{"formula": "rutile titanium dioxide", "sg": "P4₂/mnm", "case": "Ca_Ti", "xc": "DD-RSH-CAM", "(0/−1) acceptor level above the valence band [eV]": 0.43, "(0/−1) acceptor level below the conduction band [eV]": 3.65, "(−1/−2) double acceptor level above the valence band [eV]": 0.89, "(−1/−2) double acceptor level below the conduction band [eV]": 3.19}
{"formula": "ferroelectric LiTaO3", "sg": "R3c", "case": "interstitial Ni", "xc": "DFT-HSE06", "remark": "a lower state may be missing; less sure for a partly filled d or f shell; a charge may not be stable; the host's gap is unsure; this method missed its lab check", "(+1/0) donor level above the valence band [eV]": 4.67, "(+1/0) donor level below the conduction band [eV]": 0.81}
{"formula": "Li_i (intralayer) in free-standing monolayer 2H-MoSe₂", "xc": "rev-vdW-DF2", "remark": "the same atoms are lower as another defect; such values missed their lab check", "(0/−1) acceptor level above the valence band [eV]": 1.04, "(0/−1) acceptor level below the conduction band [eV]": 0.45, "position of the 0/-1 defect transition level relative to E_vac [eV]": -4.49, "(−1/−2) double acceptor level above the valence band [eV]": 1.97, "(−1/−2) double acceptor level below the conduction band [eV]": -0.48, "position of the -1/-2 defect transition level relative to E_vac [eV]": -3.56}
{"formula": "4H-silicon carbide", "case": "Bᵢ, N↑ − N↓ equivalent to 1 μB at q = +2 and 0 μB at q = +1", "xc": "DD-r²SCAN", "(+2/+1) double donor level above the valence band [eV]": 1.66, "(+2/+1) double donor level below the conduction band [eV]": 1.84}